First-principles data

According to PBEsol, the (11-20) surface of CaYRh4Sn2 in P-6m2 (6.7 Å film) has a work function Φ of 3.9 eV.
At the PBEsol level, TaVGe in P-62m shows a V/N of 15 Å³ per atom.